{"compound": "rhombohedral Sn4CuPd2", "space_group": "R-3m", "system": "at 2 GPa", "method": "DFT (r2SCAN)", "change in volume [%]": -2.040}
{"compound": "tetragonal KRbS", "space_group": "P4/nmm", "method": "DFT (PBEsol)", "computed smallest direct gap [eV]": 2.180}
{"compound": "trigonal W5Ti", "space_group": "P-3m1", "method": "PBEsol+DMFT", "largest lasting moment of a d shell in the paramagnet [μB]": 0.033, "largest instantaneous moment of a d shell [μB]": 1.583, "mass enhancement of the quasiparticles": 1.024}
{"compound": "monoclinic CaAs2", "space_group": "P21/m", "method": "MS0", "remark": "doubtful: it includes the strain energy of another functional's geometry", "energy of formation [eV/atom]": -0.78}
{"compound": "Ag2CuTaTe4", "space_group": "P-42m", "system": "at 1.5 GPa", "method": "DFT (r2SCAN)", "lattice constant a [Å]": 6.273, "lattice constant c [Å]": 5.939, "density [g/cm³]": 6.896, "mean distance to the nearest neighbour [Å]": 2.614, "shortest distance from Te to its first shell of neighbours [Å]": 2.551, "longest distance from Te to its first shell of neighbours [Å]": 2.736}
{"compound": "CuSiBiS", "space_group": "R3m", "method": "PET-OMAD-S (machine-learned potential)", "elastic constant C44 [GPa]": 12.91, "Poisson's ratio (Hill average)": 0.323, "longitudinal speed of sound in a polycrystal [km/s]": 3.728, "transverse speed of sound in a polycrystal [km/s]": 1.907, "elastic Debye temperature [K]": 225.5}
{"compound": "monoclinic ZnMnSr2O2S2", "space_group": "Cm", "method": "LDA+U", "net moment [μB/atom]": 0.00}
{"compound": "rhombohedral WYN3", "space_group": "R3c", "system": "-3% uniaxial strain along [11-20]", "method": "DFT (r2SCAN)", "remark": "without LO-TO splitting", "top optical phonon [cm-1]": 992}
{"compound": "Ba2Sr2Cu", "space_group": "P4/mmm", "method": "AM05", "volume [Å³/atom]": 44.4}
{"compound": "GaSc4N5", "space_group": "I-4", "method": "HSE06+BSE", "binding energy of the lowest direct exciton [eV]": 0.312, "refractive index at 589 nm with excitons": 2.643}
{"compound": "spinel Ni2GeO4", "system": "+1% biaxial strain in the (001) plane", "measured": "unstrained Ni2GeO4 (spinel, Fd-3m): ordered moment = 2.2 μB (for Ni, neutron diffraction)", "method": "hybrid DFT (HSE06)", "largest spin moment on one atom [μB]": 1.741, "energy relative to the unstrained cell [meV/atom]": 1.958, "mean in-plane stress, positive in tension [GPa]": 3.110}
{"compound": "monoclinic ScCrCu2O4", "space_group": "P2/m", "system": "on the lattice of Cu2CrGaO4", "method": "DFT (PBEsol)", "highest zone-centre vibration of the computed cell [cm⁻¹]": 780.0, "largest spin moment on one atom [μB]": 2.435}